compound & case & theory & average Cd–N(ring) bond length [Å] & mean Cd–OH bond distance [Å] & mean bond length ⟨Cd–O_w⟩ [Å] & number of hydrogen bonds accepted from the solute by outer-shell water molecules & number of H-bonds accepted by the solute from the outer waters \\
\hline
aqueous-phase [Cd(CH₂N₅)(OH)(H₂O)₄] & octahedral, singlet, ligand bound by 1 ring N; ligand, in any protonation state: 5-aminotetrazolate & B3LYP-D4/C-PCM with 12 explicit outer waters & 2.286 & 2.205 & 2.429 & 7 & 6 \\